Al7BN8 in Cm, #8, K on the B site, ordered alloy / HSE06 hybrid DFT / shortest K–N separation, defect charge +4: 2.42 angstrom / distance of the K atom from the lattice site, charge +4: 1.06 angstrom / shortest K–N separation, defect charge +3: 2.53 angstrom / distance of the K atom from the lattice site, charge +3: 0.95 angstrom / shortest K–N separation, defect charge +1: 2.38 angstrom / distance of the K atom from the lattice site, charge +1: 0.08 angstrom